First-principles data

DFT (r2SCAN) gives NiY2 [Cmc2_1] a formation energy per atom of -0.2 eV per atom. r²SCAN+U gives Ag2CuBrCl3 [R-3m] an EFG V_zz (Cu) of 3.27 ×10²¹ V/m², an EFG asymmetry parameter η at the Cu site of 0.00, a size of the Cu NMR quadrupolar coupling C_Q of 17.4 MHz, a highest pure quadrupole resonance frequency of copper of 8.70 MHz, an EFG V_zz (Br) of 19.3 ×10²¹ V/m² and an EFG asymmetry parameter η at the Br site of 0.00. hybrid DFT (HSE06) gives Pt2HgSe3 [P-3m1] a calculated E_g^SOC of 0.00 eV. r²SCAN+U shifted to the HSE06 gap gives pyroxmangite (MnSiO3) a photon energy at which the direct absorption coefficient reaches 1 μm⁻¹ of 5.33 eV, a calculated E_onset − E_g of 1.11 eV, a photon energy at which the direct absorption coefficient reaches 10 μm⁻¹ of 6.71 eV, a direct absorption coefficient at 589 nm of 0.00 per μm and a limiting efficiency of a 0.5-micrometre-thick solar cell based on the direct absorption spectrum of 0.0 %. DFT (r2SCAN) predicts that Co2BaSi2 [I4/mmm] has an imaginary dielectric function ε_2 (interband only) at 3 eV of 12 and an imaginary dielectric function ε_2 (interband only) at 5 eV of 6.2. hybrid DFT (HSE06) predicts that W2FeTlO8 [P-3m1] has a calculated min. direct gap of 3.76 eV and a calculated E_g^SOC of 3.69 eV. DFT (r2SCAN) predicts that Au5PdSr6 [Cmmm] has an energy width ΔE of the hyperbolic window of 0.00 eV and an average interband ε₂ between 800 and 2500 nm of 4.4. DFT (r2SCAN) predicts that Mo3V3Ta2 [Immm] has a reflectivity at 450 nm of 56 %, a reflectivity at 550 nm of 60 %, a reflectivity at 633 nm of 61 % and a reflectivity at 650 nm of 62 %. r²SCAN+rVV10 gives ordered CaTe0.75Se0.25 [Cmmm] a m_e* (DOS) of 0.82 mₑ, a CB effective density of states at 300 K of 1.9e+19 per cm³, an energy difference between the first and second conduction bands of 0.01 eV, a hole effective mass m_h* of 0.58 mₑ, a hole DOS mass m_dh of 0.65 mₑ and a N_v at 300 K of 1.3e+19 per cm³. DFT (r2SCAN) predicts that SnPd4Sb [C2/m] has a bare conduction-electron plasma energy E_p of 5.75 eV, a lowest unscreened intraband plasma energy over electric-field directions of 4.88 eV, an energy of the lowest plasmon mode of 16.40 eV, a plasmonic quality factor −ε_1/ε_2 at 633 nm of 0.30, a solar absorptance of an opaque sample of 36 % and a daylight transmission at 10 nm thickness of 31 %. r²SCAN+rVV10 gives Sr3P2S8 [R-3c] a B/G ratio of 3.10, a longitudinal wave speed c_L of 3.98 km s⁻¹, a sound velocity v_T (shear mode) of 1.89 km s⁻¹, a Debye velocity of 2.12 km s⁻¹, a Debye temperature of 214 K and a glass limit of κ_lat of 0.49 W/mK. r²SCAN+rVV10 predicts that SnTlAsTe3 [P2_1/m] has a ρλ product along the least favorable axis of 248 ×10⁻¹⁶ Ω m².